When Au2AlPbO4 (P-6m2) (2 + 2 superlattice) is calculated with PBE, the average volume per atom is 14 Å^3/atom. We ran PBE on BaP2 (P6/mmm) and found that its electronic DOS in a window of about ±0.4 eV centered on the Fermi energy is 0.449 states/eV per atom. When CuAgIn5Sn (P4mm) (1 + 1 superlattice) is calculated with r2SCAN, the ρ_calc is 7.888 g/cm^3, the average nearest-neighbor distance is 2.992 angstrom, the lattice constant a is 3.189 angstrom, the c is 17.89 angstrom, the avg. distance from Cu to its 12 NNs is 2.946 angstrom and the avg. distance from Ag to its 12 NNs is 3.089 angstrom. We ran PBE+D3 on a 2D sheet of BiSbSeTe2 (two layers, turned 180°, Te over Se) (remark: doubtful) and found that its VBM depth below vacuum is 5.7 eV. When a 2D sheet of GaS is calculated with HSE06+D3(BJ), the E_vac − E_CBM is 3.5 eV. We ran PET-MAD-S 1.6 (machine-learned potential) on TaWMo4 (Cmmm) (1 + 1 superlattice) and found that its E_form is 0.0 eV atom⁻¹. We ran PBE on Mg3In3Ge2 (Pm) and found that its ρ_calc is 5.114 g/cm^3, its average nearest-neighbor distance is 2.880 angstrom, its lattice constant a is 6.158 angstrom, its lattice constant b is 4.209 angstrom, its c is 7.272 angstrom and its conventional unit cell angle β is 104.2 °. When a 2D sheet of GeBiSbTe4 (two layers, turned 180°, Te over Te) is calculated with rev-vdW-DF2 (remark: doubtful), the vacuum work function is 5.3 eV. We ran LDA on KTlTeCl6 (F-43m) (1 + 1 superlattice) and found that its ρ_calc is 4.213 g/cm^3, its average nearest-neighbor distance is 2.713 angstrom, its lattice constant a is 9.727 angstrom, its avg. distance from Tl to its 12 NNs is 3.440 angstrom and its avg. distance from K to its 12 NNs is 3.440 angstrom. We ran r²SCAN+D3(BJ) on a sheet of SnSe2 and found that its E_vac − E_CBM is 5.2 eV. We ran MACE-MPA-0 (machine-learned potential) on TaVNb2C2N2 (Pm) (1 + 1 superlattice) and found that its K0 is 318 GPa. We ran rev-vdW-DF2 on a 2D sheet of PbSe (two layers, turned 180°, Pb over a hollow) and found that its calculated direct band gap is 0.610 eV. When CuInO2 (P3m1) is calculated with LDA (remark: doubtful: it includes the strain energy of another functional's geometry), the E_form is -1.0 eV atom⁻¹. We ran HSE06@PBE on Mg2RbAgF6 (P4/mmm) (2 + 2 superlattice) and found that its calculated VBM–CBM gap is 4.7 eV. We ran PET-OMAD-S (machine-learned potential) on GaAlSbAs (Pc) (2 + 2 superlattice) and found that its average volume per atom is 26 Å^3/atom. When a 2D sheet of MnBi2Te4 (two layers, parallel, Te over a deeper Te) is calculated with PET-OMat-S+D3(BJ) (machine-learned potential), the interlayer binding energy of the bilayer is 0.409 J m-2.